Computed values

Q: What does PBE with spin-orbit coupling, by independent particles and with the shift to HSE06's gap give for rhombohedral AcTe2Tl (#166) (gap: HSE06, wavelength: 589, thickness: 500)?
A: The electronic permittivity by independent particles with spin-orbit coupling is 8.80.